[r2SCAN+rVV10] InWO4 [Cmmm] (remark: the magnetic order is undecided): maximum magnetic moment on an individual atom = 0.42 μ_B, volume magnetization μ_0M = 0.16 T, lowest energy among non-FM spin configurations, referenced to FM = 0.0 meV per magnetic atom
[r2SCAN meta-GGA] YThMn4Ge4 [P4/mmm]: maximum magnetic moment on an individual atom = 3.55 μ_B, volume magnetization μ_0M = 0.00 T, Fermi-level spin polarization magnitude = 0.00 %, lowest energy among non-FM spin configurations, referenced to FM = -95 meV per magnetic atom
[r2SCAN meta-GGA] Ti6Mn5Al [Immm]: maximum magnetic moment on an individual atom = 2.85 μ_B, volume magnetization μ_0M = 0.32 T, Fermi-level spin polarization magnitude = 65 %, lowest energy among non-FM spin configurations, referenced to FM = 61 meV per magnetic atom
[r2SCAN+rVV10] FeIr4 [I4/m]: maximum magnetic moment on an individual atom = 3.17 μ_B, volume magnetization μ_0M = 0.00 T, Fermi-level spin polarization magnitude = 0.00 %, lowest energy among non-FM spin configurations, referenced to FM = -27 meV per magnetic atom
[r2SCAN meta-GGA] Ca4Fe2O7 [Cmce]: maximum magnetic moment on an individual atom = 3.57 μ_B, volume magnetization μ_0M = 0.00 T, lowest energy among non-FM spin configurations, referenced to FM = -307 meV per magnetic atom
[r2SCAN meta-GGA] Pb15Zr16TiO48 [P1] (remark: the magnetic order is undecided): maximum magnetic moment on an individual atom = 1.13 μ_B, volume magnetization μ_0M = 0.02 T, lowest energy among non-FM spin configurations, referenced to FM = 0.0 meV per magnetic atom
[r2SCAN+rVV10] Mn7GeN2 [Fm-3m]: maximum magnetic moment on an individual atom = 3.92 μ_B, volume magnetization μ_0M = 0.32 T, Fermi-level spin polarization magnitude = 9 %, lowest energy among non-FM spin configurations, referenced to FM = -84 meV per magnetic atom
[r2SCAN+rVV10] Ni2Te [Cmcm] (remark: the magnetic order is undecided): maximum magnetic moment on an individual atom = 0.53 μ_B, volume magnetization μ_0M = 0.00 T, Fermi-level spin polarization magnitude = 0.00 %, lowest energy among non-FM spin configurations, referenced to FM = -1 meV per magnetic atom